First-principles data

## orthorhombic OsAsP in Pmn21
vdW-DF3-opt2 results
volume: 16.0 A^3/atom

## tetragonal ReAl in P4/nmm
r2SCAN meta-GGA results
volume: 14.1 A^3/atom